Simulation summary

## wurtzite ZnO [P63mc], S on O's site next to a vacancy of Zn, charge -2
r2SCAN results
avg. Bader charge (2 Zn sites, 3.9 Å from defect center): 1.27 e
Bader charge of one O atom 5.0 Å from the defect center: -1.28 e

## indium gallium zinc oxide InGaZnO₄ [P2/m], interstitial O next to a Hf-for-In substitution, Ga and Zn ordered in rows, charge -1, on the O site with 1 Zn at 1.98 Å and 3 In at 2.15 to 2.17 Å and the In site with 6 O at 2.15 to 2.21 Å, atom: Zn with 6 O at 2.02 to 2.45 Å, 1.9 Å from the defect
r2SCAN results
net Bader charge on Zn in the ground state: 1.36 e
Δq_Bader(Zn) relative to the pristine bulk: 0.03 e